{"formula": "amorphous In-Ga-Zn oxide (In:Ga:Zn = 1:3:2)", "case": "O atom (bonded to 2 In and 1 Ga; 2.20 Å from the defect) at interstitial H (charge -1; as a hydroxyl; nearest metals Ga at 2.4 Å, Zn at 2.7 Å, Ga at 2.9 Å, In at 3.1 Å and In at 3.2 Å)", "xc": "LAK on r2SCAN geometries", "remark": "such values missed their lab check; a learned potential made the glass; metals trap two of the electrons, and in HSE06 such forms are almost never as stable as charge +1; includes a lasting rearrangement of the glass", "¹⁷O quadrupolar coupling constant C_Q [MHz]": 5.22}
{"formula": "amorphous-phase Ga2O3", "case": "O atom (bonded to 3 Ga; 3.53 Å from the defect) at an O vacancy (charge +2; the missing O was bonded to 3 Ga; nearest metals Ga at 2.3 Å, Ga at 2.4 Å, Ga at 2.7 Å, Ga at 3.0 Å and Ga at 3.3 Å)", "xc": "DFT (r2SCAN)", "remark": "such values missed their lab check; a learned potential made the glass", "¹⁷O quadrupolar coupling constant C_Q [MHz]": 6.01, "EFG asymmetry parameter η": 0.39}
{"formula": "non-crystalline In–Ga–Zn oxide with [In]:[Ga]:[Zn] = 3:1:2", "case": "O atom (bonded to 3 In and 1 Zn at 1.95 to 2.36 Å), defect-free, quenched sample 4", "xc": "HSE06 on r2SCAN geometries", "remark": "such values missed their lab check; a learned potential made the glass", "¹⁷O quadrupolar coupling constant C_Q [MHz]": 3.42}
{"formula": "amorphous InGaO_x (In/Ga = 1/5)", "case": "O atom (bonded to 1 In and 2 Ga at 1.88 to 2.09 Å), defect-free, quenched sample 1", "xc": "LAK on r2SCAN geometries", "remark": "such values missed their lab check; a learned potential made the glass", "¹⁷O quadrupolar coupling constant C_Q [MHz]": 5.71}
{"formula": "amorphous-phase In2O3", "case": "O atom (bonded to 4 In at 2.16 to 2.28 Å), defect-free, quenched sample 2", "xc": "HSE06 on r2SCAN geometries", "remark": "such values missed their lab check; a learned potential made the glass", "¹⁷O quadrupolar coupling constant C_Q [MHz]": -2.97}
{"formula": "amorphous InGaO_x (In/Ga = 1/2)", "case": "O atom (bonded to 2 Ga; 3.71 Å from the defect) at interstitial H (charge -1; as a hydroxyl; nearest metals In at 2.6 Å, In at 2.7 Å, Ga at 2.9 Å, Ga at 3.0 Å and Ga at 3.2 Å)", "xc": "DFT (r2SCAN)", "remark": "such values missed their lab check; a learned potential made the glass; metals trap two of the electrons, and in HSE06 such forms are almost never as stable as charge +1; includes a lasting rearrangement of the glass", "¹⁷O quadrupolar coupling constant C_Q [MHz]": 5.44, "EFG asymmetry parameter η": 0.64}
{"formula": "amorphous-phase InGaZnO4", "case": "O atom (bonded to 2 In and 1 Ga; 3.83 Å from the defect) at an O vacancy holding one H (charge -1; as H on metal; the missing O was bonded to 3 In; nearest metals In at 1.9 Å, In at 2.0 Å, In at 2.2 Å, Zn at 3.0 Å and In at 3.1 Å)", "xc": "HSE06 on r2SCAN geometries", "remark": "such values missed their lab check; a learned potential made the glass; it may ionize in a larger cell; metals trap two of the electrons, and in HSE06 such forms are almost never as stable as charge +1", "¹⁷O quadrupolar coupling constant C_Q [MHz]": 5.74}
{"formula": "non-crystalline In–Ga–Zn oxide with [In]:[Ga]:[Zn] = 2:1:3", "case": "O atom (bonded to 1 In and 3 Zn; 2.98 Å from the defect) at interstitial H (charge -1; as a hydroxyl; nearest metals Zn at 2.4 Å, Zn at 2.6 Å, In at 2.7 Å, In at 2.7 Å and Zn at 2.8 Å)", "xc": "DFT (r2SCAN)", "remark": "such values missed their lab check; a learned potential made the glass; it may ionize in a larger cell; metals trap two of the electrons, and in HSE06 such forms are almost never as stable as charge +1; includes a lasting rearrangement of the glass", "¹⁷O quadrupolar coupling constant C_Q [MHz]": 2.77, "EFG asymmetry parameter η": 0.82}
{"formula": "amorphous In-Ga-Zn oxide (In:Ga:Zn = 2:3:1)", "case": "O atom (bonded to 1 In and 2 Ga at 1.84 to 2.16 Å), defect-free, quenched sample 1", "xc": "DFT (r2SCAN)", "remark": "such values missed their lab check; a learned potential made the glass", "¹⁷O quadrupolar coupling constant C_Q [MHz]": 4.74, "EFG asymmetry parameter η": 0.35}
{"formula": "amorphous InGaO_x (In/Ga = 2/1)", "case": "O atom (bonded to 3 In and 1 Ga; to 2 In and 1 Ga without the defect; 2.83 Å from the defect) at an O vacancy holding one H (charge +1; as H on metal; the missing O was bonded to 3 In and 1 Ga; nearest metals In at 2.1 Å, Ga at 2.1 Å, In at 2.4 Å, In at 2.6 Å and In at 3.3 Å)", "xc": "DFT (r2SCAN)", "remark": "such values missed their lab check; a learned potential made the glass", "¹⁷O quadrupolar coupling constant C_Q [MHz]": 4.46, "EFG asymmetry parameter η": 0.26}
{"formula": "amorphous In-Ga-Zn oxide (In:Ga:Zn = 2:1:1)", "case": "O atom (bonded to 2 In and 2 Zn; 3.11 Å from the defect) at interstitial H (charge -1; as H on metal; nearest metals Ga at 1.6 Å, Zn at 2.4 Å, In at 2.7 Å, In at 3.3 Å and In at 3.3 Å)", "xc": "LAK on r2SCAN geometries", "remark": "such values missed their lab check; a learned potential made the glass; usually not the lowest form at this charge; the sign means little, as η is near 1", "¹⁷O quadrupolar coupling constant C_Q [MHz]": 1.67}
{"formula": "amorphous In-Ga oxide (In:Ga = 1:1)", "case": "O atom (bonded to 2 In and 2 Ga; to 1 In and 2 Ga without the defect; 2.35 Å from the defect) at interstitial H (charge -1; as H on metal; nearest metals Ga at 1.7 Å, In at 2.0 Å, Ga at 3.3 Å, In at 3.3 Å and In at 3.4 Å)", "xc": "DFT (r2SCAN)", "remark": "such values missed their lab check; a learned potential made the glass; usually not the lowest form at this charge", "¹⁷O quadrupolar coupling constant C_Q [MHz]": 2.83, "EFG asymmetry parameter η": 0.30}
{"formula": "amorphous In-Ga-Zn oxide (In:Ga:Zn = 4:2:3)", "case": "O atom (bonded to 3 In and 1 Zn; 3.73 Å from the defect) at an O vacancy holding one H (charge -1; as H on metal; the missing O was bonded to 3 In and 1 Zn; nearest metals In at 1.9 Å, In at 2.2 Å, In at 2.2 Å, In at 2.4 Å and Zn at 2.9 Å)", "xc": "LAK on r2SCAN geometries", "remark": "such values missed their lab check; a learned potential made the glass; it may ionize in a larger cell; metals trap two of the electrons, and in HSE06 such forms are almost never as stable as charge +1", "¹⁷O quadrupolar coupling constant C_Q [MHz]": -1.62}
{"formula": "non-crystalline In–Ga–Zn oxide with [In]:[Ga]:[Zn] = 5:1:6", "case": "O atom (bonded to 2 In and 2 Zn; 2.77 Å from the defect) at interstitial H (charge +1; as a hydroxyl; nearest metals Zn at 2.6 Å, Zn at 2.6 Å, In at 2.6 Å, Zn at 2.8 Å and Zn at 2.8 Å)", "xc": "HSE06 on r2SCAN geometries", "remark": "such values missed their lab check; a learned potential made the glass; includes a lasting rearrangement of the glass", "¹⁷O quadrupolar coupling constant C_Q [MHz]": -2.10}
{"formula": "non-crystalline In–Ga–Zn oxide with [In]:[Ga]:[Zn] = 3:1:1", "case": "O atom (bonded to 1 Ga and 2 Zn at 1.79 to 1.94 Å) (the higher in coupling of 2 such), defect-free, quenched sample 4", "xc": "LAK on r2SCAN geometries", "remark": "such values missed their lab check; a learned potential made the glass; the sign means little, as η is near 1", "¹⁷O quadrupolar coupling constant C_Q [MHz]": 4.51}
{"formula": "non-crystalline In–Ga–Zn oxide with [In]:[Ga]:[Zn] = 1:4:1", "case": "O atom (bonded to 3 Ga and 1 Zn at 1.84 to 2.29 Å), defect-free, quenched sample 2", "xc": "LAK on r2SCAN geometries", "remark": "such values missed their lab check; a learned potential made the glass; the sign means little, as η is near 1", "¹⁷O quadrupolar coupling constant C_Q [MHz]": 2.71}
{"formula": "non-crystalline In–Ga–Zn oxide with [In]:[Ga]:[Zn] = 5:1:3", "case": "O atom (bonded to 1 In and 3 Zn at 1.96 to 2.20 Å), defect-free, quenched sample 4", "xc": "r2SCAN with semicore states", "remark": "such values missed their lab check; a learned potential made the glass; the sign means little, as η is near 1", "¹⁷O quadrupolar coupling constant C_Q [MHz]": -2.16}
{"formula": "amorphous InZnO_x (In/Zn = 1/3)", "case": "O atom (bonded to 2 In and 2 Zn at 2.00 to 2.16 Å), defect-free, quenched sample 1", "xc": "HSE06 on r2SCAN geometries", "remark": "such values missed their lab check; a learned potential made the glass", "¹⁷O quadrupolar coupling constant C_Q [MHz]": -1.45}
{"formula": "non-crystalline In–Ga–Zn oxide with [In]:[Ga]:[Zn] = 10:1:1", "case": "O atom (bonded to 4 In at 2.11 to 2.23 Å), defect-free, quenched sample 3", "xc": "DFT (r2SCAN)", "remark": "such values missed their lab check; a learned potential made the glass", "¹⁷O quadrupolar coupling constant C_Q [MHz]": -1.80, "EFG asymmetry parameter η": 0.89}
{"formula": "amorphous InZnO_x (In/Zn = 2/1)", "case": "O atom (bonded to 4 In at 2.18 to 2.30 Å), defect-free, quenched sample 1", "xc": "HSE06 on r2SCAN geometries", "remark": "such values missed their lab check; a learned potential made the glass", "¹⁷O quadrupolar coupling constant C_Q [MHz]": -1.94}
{"formula": "non-crystalline In–Ga–Zn oxide with [In]:[Ga]:[Zn] = 1:1:4", "case": "O atom (bonded to 1 In and 2 Ga; 2.98 Å from the defect) at an O vacancy (charge 0; the missing O was bonded to 1 Ga and 2 Zn; nearest metals Zn at 1.5 Å, Ga at 1.6 Å, Zn at 1.8 Å, Zn at 3.4 Å and In at 3.6 Å)", "xc": "LAK on r2SCAN geometries", "remark": "such values missed their lab check; a learned potential made the glass", "¹⁷O quadrupolar coupling constant C_Q [MHz]": 4.82}
{"formula": "amorphous In-Ga-Zn oxide (In:Ga:Zn = 1:2:1)", "case": "O atom (bonded to 2 In and 1 Ga; 3.65 Å from the defect) at interstitial H (charge -1; as H on metal; nearest metals Ga at 1.7 Å, In at 2.1 Å, In at 2.4 Å, Zn at 2.8 Å and In at 3.0 Å)", "xc": "DFT (r2SCAN)", "remark": "such values missed their lab check; a learned potential made the glass; usually not the lowest form at this charge; includes a lasting rearrangement of the glass", "¹⁷O quadrupolar coupling constant C_Q [MHz]": 4.73, "EFG asymmetry parameter η": 0.57}
{"formula": "amorphous InZnO_x (In/Zn = 1/5)", "case": "O atom (bonded to 1 In and 3 Zn; 3.60 Å from the defect) at an O vacancy (charge +2; the missing O was bonded to 2 In and 2 Zn; nearest metals In at 1.8 Å, Zn at 2.2 Å, Zn at 2.5 Å, In at 2.9 Å and Zn at 3.2 Å)", "xc": "DFT (r2SCAN)", "remark": "such values missed their lab check; a learned potential made the glass", "¹⁷O quadrupolar coupling constant C_Q [MHz]": 2.11, "EFG asymmetry parameter η": 0.12}
{"formula": "amorphous In-Ga-Zn oxide (In:Ga:Zn = 3:2:1)", "case": "O atom (bonded to 1 In and 2 Ga; 2.85 Å from the defect) at an O vacancy (charge +2; the missing O was bonded to 2 In and 2 Ga; nearest metals In at 2.2 Å, Ga at 2.2 Å, Ga at 2.3 Å, In at 2.4 Å and In at 3.0 Å)", "xc": "LAK on r2SCAN geometries", "remark": "such values missed their lab check; a learned potential made the glass; includes a lasting rearrangement of the glass", "¹⁷O quadrupolar coupling constant C_Q [MHz]": 4.16}
{"formula": "non-crystalline In–Ga–Zn oxide with [In]:[Ga]:[Zn] = 4:1:1", "case": "O atom (bonded to 2 In and 1 Ga; 2.82 Å from the defect) at interstitial H (charge -1; as H on metal; nearest metals In at 1.9 Å, In at 2.1 Å, In at 2.9 Å, In at 3.0 Å and Zn at 3.4 Å)", "xc": "LAK on r2SCAN geometries", "remark": "such values missed their lab check; a learned potential made the glass; usually not the lowest form at this charge", "¹⁷O quadrupolar coupling constant C_Q [MHz]": 4.58}
{"formula": "non-crystalline In–Ga–Zn oxide with [In]:[Ga]:[Zn] = 2:1:2", "case": "O atom (bonded to 1 In, 1 Ga and 1 Zn; 3.37 Å from the defect) at an O vacancy (charge 0; the missing O was bonded to 3 In and 1 Ga; nearest metals Ga at 1.6 Å, In at 1.9 Å, In at 2.4 Å, In at 2.4 Å and Ga at 3.5 Å)", "xc": "DFT (r2SCAN)", "remark": "such values missed their lab check; a learned potential made the glass", "¹⁷O quadrupolar coupling constant C_Q [MHz]": 4.32, "EFG asymmetry parameter η": 0.17}
{"formula": "amorphous Ga-Zn oxide (Ga:Zn = 2:1)", "case": "O atom (bonded to 2 Ga and 1 Zn at 1.86 to 2.00 Å), defect-free, quenched sample 1", "xc": "LAK on r2SCAN geometries", "remark": "such values missed their lab check; a learned potential made the glass", "¹⁷O quadrupolar coupling constant C_Q [MHz]": 3.07}
{"formula": "amorphous InGaO_x (In/Ga = 3/1)", "case": "O atom (bonded to 2 In and 1 Ga; 2.86 Å from the defect) at an O vacancy (charge +2; the missing O was bonded to 1 In and 2 Ga; nearest metals Ga at 2.1 Å, In at 2.3 Å, Ga at 2.8 Å, In at 3.4 Å and Ga at 3.4 Å)", "xc": "DFT (r2SCAN)", "remark": "such values missed their lab check; a learned potential made the glass; includes a lasting rearrangement of the glass", "¹⁷O quadrupolar coupling constant C_Q [MHz]": 6.22, "EFG asymmetry parameter η": 0.25}